DFT results

rhombohedral CaHgBr2(11-20) surface (R-3m), 4.1 Å thick film / HISS / calculated bandgap: 3.9 eV
monoclinic Ge5Si2C (Cm), neutral germanium vacancy (V_{Ge}) (site 2 of 5), 32-atom host supercell, chemical potentials taken from the elemental phases / HSE (remark: doubtful: it includes the strain energy of another functional's geometry) / E_form: 2.4 eV
tetragonal Mo4Cr (I4/m) / r2SCAN+rVV10 / enthalpy of formation: 0.1 eV atom⁻¹
monoclinic W2SnS5Te (Cm) / vdW-DF-C09 (remark: doubtful: the gap is so narrow that the bands may be inverted) / direction-averaged hole mass mh (harmonic mean): 0.509 m0
V4C3 (Cmmm), neutral C vacancy (site 1 of 2), 28-atom cell / GGA-PBEsol / density of states within about 0.4 eV of the Fermi energy: 0.650 states/eV per atom
γ-Ni2SiO4, iridium dopant on a silicon site (Ir_{Si}), 1/4 substitution / r2SCAN+rVV10 / substitution energy: 9.0 eV
BNbO4 (F-43m), (110) surface, 5.4 Å film / HSE / average nearest-neighbor distance: 1.512 Å / extent of the slab's atomic coordinates along the surface normal: 4.633 Å / shortest interatomic contact: 1.271 Å
monoclinic ordered In0.5Ga0.5S (P21/m) / PET-OMAD-S (machine-learned potential) / atomic volume: 27 A^3/atom